* Al(SCN)S (Pmn21): r2SCAN meta-GGA electronic part of the relative permittivity (ε_el) 3.79